Calculated properties

Cu₂HgZn₂Si₂Te₈ [P4̄], temperature: 600, bands: hse06, carriers: holes, doping: 19
functional: strained cells' stresses (r2SCAN)
longitudinal modulus, as AMSET was given it: 70 GPa

ZrRuTe [F-43m], temperature: 900, bands: hse06, carriers: holes, doping: 19
functional: strained cells' stresses (r2SCAN)
longitudinal modulus, as AMSET was given it: 240 GPa

Pt4SnGe3Te4 [R3], temperature: 300, bands: hse06, carriers: holes, doping: 19
functional: strained cells' stresses (r2SCAN+rVV10)
longitudinal modulus, as AMSET was given it: 217 GPa

stannite-type Cu₂CdSiTe₄
functional: strained cells' stresses (r2SCAN+rVV10)
longitudinal modulus, as AMSET was given it: 88 GPa

zinc tin telluride ZnSnTe₂ [R3m], temperature: 600, bands: hse06, carriers: holes, doping: 19
functional: strained cells' stresses (r2SCAN+rVV10)
longitudinal modulus, as AMSET was given it: 59 GPa

CuGaSi₂As₄ [I4̄2m], temperature: 600, bands: hse06, carriers: holes, doping: 19
functional: strained cells' stresses (r2SCAN)
longitudinal modulus, as AMSET was given it: 147 GPa

sodium aluminum telluride NaAlTe₃ [Pnma], temperature: 600, bands: hse06, carriers: electrons, doping: 19
functional: strained cells' stresses (r2SCAN+rVV10)
longitudinal modulus, as AMSET was given it: 40 GPa

copper antimony ditelluride [Pnma], temperature: 600, carriers: holes, doping: 19
functional: strained cells' stresses (r2SCAN+rVV10)
longitudinal modulus, as AMSET was given it: 70 GPa

silver magnesium gallium selenide AgMgGaSe₃ [Cm]
functional: strained cells' stresses (r2SCAN+rVV10)
longitudinal modulus, as AMSET was given it: 76 GPa

Tl₃Sc₃Te₂Se₄ [C2/m], temperature: 900, bands: hse06, carriers: electrons, doping: 19
functional: strained cells' stresses (r2SCAN)
longitudinal modulus, as AMSET was given it: 75 GPa

gold indium oxide Au₃InO₆ [R3̄m], temperature: 900, bands: hse06, carriers: electrons, doping: 19
functional: strained cells' stresses (r2SCAN)
longitudinal modulus, as AMSET was given it: 63 GPa

yttrium scandium nitride Y₅ScN₆ [C2/m]
functional: strained cells' stresses (r2SCAN)
longitudinal modulus, as AMSET was given it: 349 GPa

Ru-In-Ga compound RuInGa₂ [P2₁/c], temperature: 300, carriers: holes, doping: 19
functional: strained cells' stresses (r2SCAN+rVV10)
longitudinal modulus, as AMSET was given it: 203 GPa

AlSiP₃ [Pnma], temperature: 600, bands: hse06, carriers: electrons, doping: 19
functional: strained cells' stresses (r2SCAN)
longitudinal modulus, as AMSET was given it: 183 GPa

LiNbO3-type zinc metagermanate, temperature: 300, bands: hse06, carriers: electrons, doping: 19
functional: strained cells' stresses (r2SCAN)
longitudinal modulus, as AMSET was given it: 379 GPa

monoclinic copper germanium sulphide [Cc]
functional: strained cells' stresses (r2SCAN)
longitudinal modulus, as AMSET was given it: 131 GPa

bismuth indium telluride BiInTe [Pnma], temperature: 600, bands: hse06, carriers: electrons, doping: 19
functional: strained cells' stresses (r2SCAN+rVV10)
longitudinal modulus, as AMSET was given it: 34 GPa

Ga₃PTe₃ [Cc], temperature: 900, bands: hse06, carriers: holes, doping: 19
functional: strained cells' stresses (r2SCAN)
longitudinal modulus, as AMSET was given it: 77 GPa

Sb₂TeSe₂ [Pnma], temperature: 600, carriers: electrons, doping: 19
functional: strained cells' stresses (r2SCAN+rVV10)
longitudinal modulus, as AMSET was given it: 34 GPa

Ag₂CdGeTe₄ [I4̄], temperature: 600, bands: hse06, carriers: electrons, doping: 19
functional: strained cells' stresses (r2SCAN+rVV10)
longitudinal modulus, as AMSET was given it: 64 GPa

PbGa4Ge3Sb4O24 [Pmm2], temperature: 300, bands: hse06, carriers: electrons, doping: 19
functional: strained cells' stresses (r2SCAN)
longitudinal modulus, as AMSET was given it: 362 GPa

lithium gallium silicide LiGa₆Si [Imm2]
functional: strained cells' stresses (r2SCAN+rVV10)
longitudinal modulus, as AMSET was given it: 107 GPa

stannic sulfide [Fd3̄m]
functional: strained cells' stresses (r2SCAN)
longitudinal modulus, as AMSET was given it: 84 GPa

PbGaSbO6 [P42nm], temperature: 300, bands: hse06, carriers: electrons, doping: 19
functional: strained cells' stresses (r2SCAN)
longitudinal modulus, as AMSET was given it: 302 GPa